silicon aluminum oxide glass (Al/(Si+Al) = 0.42) | r²SCAN+rVV10 (remark: a learned potential made the glass) | density 2.414 g/cm³ | Young's modulus 80.9 GPa | mean coordination of the cations 4.09 | mean bond length 1.689 Å | formation energy -3.02 eV/atom
amorphous Zr50Bi37Ti13 oxide | r²SCAN+rVV10 (remark: a learned potential made the glass) | density 6.534 g/cm³ | Young's modulus 87.5 GPa | mean coordination of the cations 5.84 | mean bond length 2.161 Å | formation energy -2.82 eV/atom
silicon phosphorus oxide glass (P/(Si+P) = 0.29) | r²SCAN+rVV10 (remark: a learned potential made the glass) | density 2.339 g/cm³ | Young's modulus 63.8 GPa | mean coordination of the cations 4.04 | mean bond length 1.601 Å | formation energy -2.73 eV/atom
S-As-Ge-Sb glass (19 at.% As, 7 at.% Ge and 7 at.% Sb, balance S) | a learned potential | density 2.920 g/cm³ | number density 35.66 atoms/nm³
amorphous Ge40Se60 | r²SCAN+rVV10 (remark: a learned potential made the glass) | density 4.453 g/cm³ | Young's modulus 22.2 GPa | mean coordination 2.76 | mean bond length 2.407 Å | formation energy -0.180 eV/atom
Co-B-Fe glass (30 at.% B and 5 at.% Fe, balance Co) | DFT-r2SCAN (remark: a learned potential made the glass) | density 8.024 g/cm³ | mean coordination 12.0 | mean bond length 2.353 Å | formation energy -0.0186 eV/atom
silicon aluminum oxide glass (Si0.84Al0.16O1.92) | r²SCAN+rVV10 (remark: a learned potential made the glass) | density 2.311 g/cm³ | Young's modulus 69.1 GPa | mean coordination of the cations 4.00 | mean bond length 1.639 Å | formation energy -2.97 eV/atom
amorphous Si54Ti25La21 oxide | r²SCAN+rVV10 (remark: a learned potential made the glass) | density 3.654 g/cm³ | Young's modulus 77.8 GPa | mean coordination of the cations 5.03 | mean bond length 1.984 Å | formation energy -3.23 eV/atom
amorphous Sb50As11Se39 | r²SCAN+rVV10 (remark: a learned potential made the glass) | density 5.521 g/cm³ | Young's modulus 25.4 GPa | mean coordination 2.75 | mean bond length 2.705 Å | formation energy -0.0689 eV/atom
amorphous Zr51Bi29Ti20 oxide | r²SCAN+rVV10 (remark: a learned potential made the glass) | density 6.211 g/cm³ | Young's modulus 101 GPa | mean coordination of the cations 5.94 | mean bond length 2.138 Å | formation energy -2.99 eV/atom
amorphous Ge24As15S32Te29 | r²SCAN+rVV10 (remark: a learned potential made the glass) | density 4.226 g/cm³ | Young's modulus 21.0 GPa | mean coordination 2.62 | mean bond length 2.440 Å | formation energy -0.0826 eV/atom
Te-Ge-Se glass (32 at.% Ge and 25 at.% Se, balance Te) | r²SCAN+rVV10 (remark: a learned potential made the glass) | density 4.970 g/cm³ | Young's modulus 19.9 GPa | mean coordination 2.67 | mean bond length 2.558 Å | formation energy -0.0386 eV/atom
tantalum titanium tellurium oxide glass (Ti/(Ta+Ti+Te) = 0.3, Te/(Ta+Ti+Te) = 0.2) | r²SCAN+rVV10 (remark: a learned potential made the glass) | density 6.162 g/cm³ | Young's modulus 81.2 GPa | mean coordination of the cations 5.22 | mean bond length 1.942 Å | formation energy -2.73 eV/atom
Ca7Zr2N glass | DFT-r2SCAN (remark: a learned potential made the glass) | density 2.248 g/cm³ | mean coordination 11.5 | mean bond length 3.642 Å | formation energy -0.142 eV/atom
amorphous Si49.5Al40.5Y10 oxide | a learned potential | density 2.733 g/cm³ | number density 73.28 atoms/nm³ | mean coordination of the cations 4.36
silicon boron magnesium oxide glass (B/(Si+B+Mg) = 0.22, Mg/(Si+B+Mg) = 0.1) | r²SCAN+rVV10 (remark: a learned potential made the glass) | density 2.231 g/cm³ | Young's modulus 54.7 GPa | mean coordination of the cations 3.79 | mean bond length 1.617 Å | formation energy -2.86 eV/atom
Fe-B-Y glass (16 at.% B and 8 at.% Y, balance Fe) | DFT-r2SCAN (remark: a learned potential made the glass) | density 6.917 g/cm³ | mean coordination 12.0 | mean bond length 2.576 Å | formation energy 0.0479 eV/atom
zinc tungsten tin indium oxide glass (W/(Zn+W+Sn+In) = 0.2, Sn/(Zn+W+Sn+In) = 0.11, In/(Zn+W+Sn+In) = 0.09) | r²SCAN+rVV10 (remark: a learned potential made the glass) | density 6.249 g/cm³ | Young's modulus 86.9 GPa | mean coordination of the cations 4.82 | mean bond length 1.992 Å | formation energy -1.83 eV/atom
amorphous La0.78Hf0.14Zr0.08O1.17N0.29 | r²SCAN+rVV10 (remark: a learned potential made the glass) | density 6.490 g/cm³ | Young's modulus 87.2 GPa | mean coordination of the cations 6.00 | mean bond length 2.398 Å | formation energy -3.23 eV/atom
amorphous Hf75Ta20La5 oxide | r²SCAN+rVV10 (remark: a learned potential made the glass) | density 9.002 g/cm³ | Young's modulus 135 GPa | mean coordination of the cations 6.41 | mean bond length 2.111 Å | formation energy -3.58 eV/atom
SiAlON glass (24.8 at.% Si, 14.5 at.% Al, 39.5 at.% O and 21.2 at.% N) | r²SCAN+rVV10 (remark: a learned potential made the glass) | density 2.823 g/cm³ | Young's modulus 150 GPa | mean coordination of the cations 4.10 | mean bond length 1.737 Å | formation energy -2.30 eV/atom
bismuth titanium lead oxide glass (Ti/(Bi+Ti+Pb) = 0.39, Pb/(Bi+Ti+Pb) = 0.21) | r²SCAN+rVV10 (remark: a learned potential made the glass) | density 7.059 g/cm³ | Young's modulus 56.8 GPa | mean coordination of the cations 5.30 | mean bond length 2.190 Å | formation energy -2.22 eV/atom
lanthanum niobium oxide glass (Nb/(La+Nb) = 0.36) | r²SCAN+rVV10 (remark: a learned potential made the glass) | density 5.790 g/cm³ | Young's modulus 79.9 GPa | mean coordination of the cations 6.62 | mean bond length 2.337 Å | formation energy -3.47 eV/atom
amorphous B52Si48 oxynitride with 25% N | r²SCAN+rVV10 (remark: a learned potential made the glass) | density 2.187 g/cm³ | Young's modulus 70.6 GPa | mean coordination of the cations 3.44 | mean bond length 1.540 Å | formation energy -2.23 eV/atom
Te-Ga-Se-Ge glass (27 at.% Ga, 21 at.% Se and 5 at.% Ge, balance Te) | r²SCAN+rVV10 (remark: a learned potential made the glass) | density 5.159 g/cm³ | Young's modulus 23.9 GPa | mean coordination 2.94 | mean bond length 2.600 Å | formation energy -0.269 eV/atom
zinc tungsten indium oxide glass (W/(Zn+W+In) = 0.18, In/(Zn+W+In) = 0.11) | r²SCAN+rVV10 (remark: a learned potential made the glass) | density 6.285 g/cm³ | Young's modulus 85.9 GPa | mean coordination of the cations 4.63 | mean bond length 1.985 Å | formation energy -1.80 eV/atom
GaSiS2 glass | r²SCAN+rVV10 (remark: a learned potential made the glass) | density 2.890 g/cm³ | Young's modulus 42.7 GPa | mean coordination 3.18 | mean bond length 2.291 Å | formation energy -0.481 eV/atom
amorphous Fe60Ti19B14Si7 | DFT-r2SCAN (remark: a learned potential made the glass) | density 6.506 g/cm³ | formation energy -0.118 eV/atom
Te-Si-Ag-Se glass (21 at.% Si, 15 at.% Ag and 8 at.% Se, balance Te) | r²SCAN+rVV10 (remark: a learned potential made the glass) | density 5.420 g/cm³ | Young's modulus 27.6 GPa | mean coordination 3.29 | mean bond length 2.681 Å | formation energy 0.00319 eV/atom
amorphous Zn69W20Ge11 oxide | r²SCAN+rVV10 (remark: a learned potential made the glass) | density 5.725 g/cm³ | Young's modulus 67.4 GPa | mean coordination of the cations 4.47 | mean bond length 1.931 Å | formation energy -1.81 eV/atom
amorphous Zn50Ge29W16Si5 oxide | r²SCAN+rVV10 (remark: a learned potential made the glass) | density 5.173 g/cm³ | Young's modulus 60.9 GPa | mean coordination of the cations 4.40 | mean bond length 1.878 Å | formation energy -1.88 eV/atom
amorphous Bi63Pb24Zn13 oxide | r²SCAN+rVV10 (remark: a learned potential made the glass) | density 8.030 g/cm³ | Young's modulus 32.9 GPa | mean coordination of the cations 4.42 | mean bond length 2.230 Å | formation energy -1.26 eV/atom